Compound  Case  Theory  Remark  Piezoelectric modulus e$_{33}$ [C/m2]  Piezoelectric modulus e$_{31}$ [C/m2]  Piezoelectric modulus e$_{15}$ [C/m2]  Piezoelectric stress constant e$_{31}$,f of a clamped thin film [C/m2]
GaN (wurtzite), Ca content 4.17% and Ge content 4.17% of cation sites  fully relaxed, single Ga$_{44}$Ca$_2$Ge$_2$N$_{48}$ SQS, single domain  DFT (LDA)  not checked against measurements  0.84  -0.46  -0.34  -0.69
wurtzite ZnS with Cd on 16.7% of the cation sites  stress-free, one quasi-random Zn40Cd8S48 cell, single domain  DFT-r2SCAN  not checked against measurements  0.23  -0.17  -0.13  -0.24
GaN (wurtzite), Ca content 8.33% and Si content 8.33% of cation sites  (0001) growth plane, 0% biaxial strain, one quasi-random Ga$_{40}$Ca$_4$Si$_4$N$_{48}$ simulation cell, free of domain walls  r2SCAN+rVV10  not checked against measurements  0.80  -0.40  -0.35  -0.65
Cd-doped wurtzite ZnO with Cd on 8.33% of cation sites  (0001) growth plane, -3% biaxial strain, one quasi-random Zn$_{44}$Cd$_4$O$_{48}$ simulation cell, free of domain walls  r2SCAN+rVV10  not checked against measurements  1.02  -0.86  -0.68  -1.35